At the r²SCAN-D4/SMD//B3LYP-D4 level, the oxidation of the Si-C bond in Si(OH)2F-CH3 (a low-k organosilicate cluster model) by peroxyacetic acid in aqueous solution (1 M etchant, +3 explicit H2O, multi-step oxidation) (remark: this method missed its lab check; in ωB97M-V/SMD it lies below a neighboring minimum, so is no barrier from that side) shows a Gibbs energy of activation for TS1 measured from the separated reactants (Si-O formation and H transfer, 25 °C) of 53.4 kJ mol⁻¹.
At the BEEF-vdW on rev-vdW-DF2 geometries level, an ordered monolayer of the carboxylic acid C12H25NO2 (R-COOH → RCOO* + ½ H2, R = 11-aminoundecyl) on bare W(110) (4.04 molecules per nm², 2 per cell) (remark: not checked against measurements; a carboxylate has bent over, and binds through its carbon too) shows a SAM formation energy per molecule vs the unfunctionalized surface and gas-phase precursor (negative if exothermic) of -2.56 eV.
According to r²SCAN-D4/SMD//B3LYP-D4, oxidation of the Si-H bond of Si(OSiH3)(SiH3)2-H by H2SO5 in aqueous solution, Si(OSiH3)(SiH3)2-H modelling native SiOx on Si (3 additional explicit water molecules, 1 M preassociated etchant, single-step oxidation) (remark: this method missed its lab check; the change with temperature is unreliable; another saddle is lower in this method) has a log10 of the per-bond transition state theory rate in s⁻¹ at 80 °C with 1 M preformed etchant complex of -3.4 and a log10 of the per-bond transition state theory rate in s⁻¹ at 130 °C with 1 M preformed etchant complex of -2.5.
At the PBE0-D3(BJ)//ωB97X-D3(BJ) level, the bimolecular gas-phase exchange HfCl4 + GeH4 → HfHCl3 + GeH3Cl (remark: not checked against measurements) shows an enthalpic barrier at 298 K from infinitely separated reactants along the singlet reaction path of 133.3 kJ mol⁻¹.
According to G0W0@ωB97X-D3(BJ)//ωB97X-D3(BJ), gaseous CHF2CF2CHF2 (name: 1,1,2,2,3,3-hexafluoropropane) has a negative of the energy of occupied level 1 relative to vacuum, counted from the highest, degenerate levels grouped of 13.1 eV, a negative of the energy of occupied level 2 relative to vacuum, counted from the highest, degenerate levels grouped of 14.4 eV, a negative of the energy of occupied level 3 relative to vacuum, counted from the highest, degenerate levels grouped of 15.7 eV, a negative of the energy of occupied level 4 relative to vacuum, counted from the highest, degenerate levels grouped of 15.9 eV, a negative of the energy of occupied level 5 relative to vacuum, counted from the highest, degenerate levels grouped of 16.5 eV and a negative of the energy of occupied level 6 relative to vacuum, counted from the highest, degenerate levels grouped of 17.4 eV.
According to PBEsol on r²SCAN geometries, dissolved Rh in Ti2N (space group P42/mnm) (rich limits set by the pure elements or spontaneous vacancies, ignoring other compounds) (remark: not checked against measurements) has an activation energy for interstitial diffusion at equilibrium under Ti-rich conditions, referenced to the most stable site of 1.94 eV and an activation energy for interstitial diffusion at equilibrium under N-rich conditions, referenced to the most stable site of 4.15 eV.
According to r2SCAN, antimony replacing yttrium in cubic Y2O3 (at the Y site with 6 O neighbors (average distance 2.28 Å), spin moment 0 μB in the 0 charge state and 1 μB in the -1 charge state, with the 0 charge state in a metastable structure) (remark: one charge is never the lowest (negative U); one vibration describes it poorly; from an extrapolated curve; such values missed their lab check) has a Huang–Rhys S of the final charge state -1 after a vertical transition at the geometry of charge state 0 of 88.
According to r²SCAN+rVV10, Sb/N co-substituted rutile TiO2 (1 Ti-site Sb and 1 O-site N per 16 f.u.) (minimum-energy configuration among those tried, full stress relaxation, space group 42, ideal-rutile a ≤ b) (remark: not checked against measurements) has a lattice parameter along the a axis of 4.595 Å, a b-axis length of 4.595 Å, a c-axis lattice constant of 2.968 Å, a V per formula unit of 31.34 Å^3 and a maximum deviation from 90° of the angles between lattice vectors of 0.2 °.
According to HSE06-D3(BJ)//r²SCAN+rVV10, the reaction N-GaCl2* + NH3 → N-GaCl(NH2)* + HCl (co-reactant's ligand exchange; following N-H* + GaCl3 → N-GaCl2* + HCl; the grafted Ga is bonded to one N and one NH2 of the surface) on GaN(10-10), with one NH2 on each top Ga and one H on each top N (0.99 nm² cell) (remark: not checked against measurements) has a reactant adsorption energy (negative if bound) of -0.48 eV, a ΔE from infinitely separated reactants to infinitely separated products of 1.11 eV, an overall reaction energy at the most favourable site found (isolated reactants → isolated products) of 1.02 eV, an energy change on going from infinitely separated reactants to surface-bound products, before any desorb of -0.51 eV and an energy change on desorption of the product molecule (adsorbed → gas) of 1.62 eV.
According to r²SCAN+rVV10, the reaction Ca-O + NH3 → Ca-NH2 + H-O of one molecule with one Ca-O bond in CaMgSi2O6 in the amorphous state (at one 2.31 Å bond picked for a low transition state and for a low product, with the attacked Ca bonded to 6 O, and the leaving O to 1 Si and 2 Ca at angles of 108° and 132° to the bond, before the molecule comes) (remark: a learned potential made the glass) has a Bader effective charge of the Ca being attacked of 1.66 e and a leaving O Bader charge of -1.56 e.
At the PBEsol on HSE06 geometries level, B on Ga's site next to a vacancy of Ga in zinc-blende GaAs (space group F-43m) (charge 0, spin 3/2, about Cs symmetry, nucleus: As with 4 Ga at 2.45 to 2.47 Å, 8.35 Å from the atom with the most spin) (remark: the ground state is unsure; not a gapped ground state in this method; the isotropic part lacks core polarization; in a test radical the isotropic part was over 25% off the all-electron value) shows an isotropic part of the ⁷⁵As hyperfine interaction of 9.59 MHz and a ⁷⁵As anisotropic hyperfine constant b (A∥ = a + 2b) of 5.21 MHz.
According to LAK on r²SCAN geometries, an O atom (bonded to 2 In and 1 Ga; 3.16 Å from the defect) at an O vacancy holding one H (charge +1; as H on metal; the missing O was bonded to 2 In and 2 Zn; nearest metals Zn at 1.9 Å, Zn at 1.9 Å, In at 2.1 Å, In at 2.5 Å and Zn at 3.7 Å) in amorphous In-Ga-Zn oxide (In:Ga:Zn = 3:1:1) (remark: such values missed their lab check; a learned potential made the glass) has a ¹⁷O quadrupole coupling constant (C_Q) of 3.58 MHz.